Calculated properties

When orthorhombic intermetallic ZrMoAl (No. 38) (compare: mixture) is calculated with BEEF-vdW against the same mixture relaxed again, the energy in BEEF-vdW above the mixture of its competing phases is 16 meV per atom.
We ran DFT (r2SCAN) on monoclinic holmium cobalt germanide Ho3Co2Ge4 (No. 12) (remark: 4f moments left out) and found that its largest atomic moment is 1.16 μB, its magnetisation is 0.00 T, its size of the spin polarisation at Fermi level is 0.00 % and its lead of parallel spins over the best other order is -18 meV per magnetic atom.